DFT (r2SCAN) run on monoclinic CdHgZn₂TeSe₃ (Cm, #8) finished: mean electron mass = 0.07 electron masses
DFT (r2SCAN) run on monoclinic Cu₂Al₅ (C2/m, #12) finished: density = 4.277 g/cm³, mean distance to the nearest neighbour = 2.698 Å, lattice constant a = 8.654 Å, lattice constant b = 3.833 Å, lattice constant c = 6.182 Å, β of the conventional cell = 97.25 °
DFT (LDA) run on orthorhombic HfTaN (Pmn2₁, #31), at the lattice parameters of HfZrN finished: density of states within about 0.2 eV of the Fermi level = 0.507 states/eV per atom
DFT (r2SCAN) run on rhombohedral Pb₄SnS₄Se (R3m, #160) (remark: without LO-TO splitting) finished: top optical phonon = 235 cm⁻¹